{"formula": "matlockite (PbFCl)", "sg": "P4/nmm", "xc": "DFT (PBEsol)", "lowest optical phonon at the zone centre (negative if imaginary) [cm⁻¹]": 43.63}
{"formula": "PtSnWSe₆", "sg": "P3m1", "case": "P = 1 GPa", "xc": "rev-vdW-DF2", "volume [Å³/atom]": 22.3}
{"formula": "WO3", "sg": "P4/nmm", "case": "-2% biaxial strain in the (001) plane", "xc": "r2SCAN meta-GGA", "lowest optical phonon at the zone centre (negative if imaginary) [cm⁻¹]": -145.0}
{"formula": "cubic BaPbO₃", "xc": "DFT (PBEsol)", "remark": "doubtful", "density of states within about 0.2 eV of the Fermi level [states/eV per atom]": 0.094}
{"formula": "Ag₃AsS₃", "sg": "C2/c", "xc": "PBE+D3", "remark": "doubtful", "hole mass (harmonic mean over directions) [m_e]": 1.337}
{"formula": "Hf2Ti3SiCN3", "sg": "Imm2", "case": "at 3 GPa", "xc": "DFT (PBEsol)", "lattice constant a [Å]": 3.120, "lattice constant b [Å]": 4.409, "lattice constant c [Å]": 17.91, "density [g/cm³]": 7.854, "mean distance to the nearest neighbour [Å]": 2.134, "shortest distance from C to its first shell of neighbours [Å]": 2.089}
{"formula": "Cd4TeS3", "sg": "P-43m", "case": "+1.6% uniaxial strain along [111]", "xc": "Stillinger-Weber (force field)", "remark": "without LO-TO splitting", "top optical phonon [cm-1]": 364}
{"formula": "InCr₂SbO₆", "sg": "R3", "xc": "PBE+U", "lattice constant a [Å]": 5.446, "lattice constant c [Å]": 13.87}